Compound; Symmetry; Functional; Result
RbFrSe3S; Cm; HSE12s; density of states within about 0.4 eV of the Fermi energy 0.295 states/eV per atom
BeHgMg2S4; R3m; evGW0@PBEsol; computed VBM–CBM gap 2.4 eV
NbTi2MoB4; Amm2; DFT-PBEsol; E_f -0.9 eV per atom
BaAlGa2Si; I4mm; PET-MAD-S 1.6 (machine-learned potential); Debye temperature derived from elastic moduli 290.1 K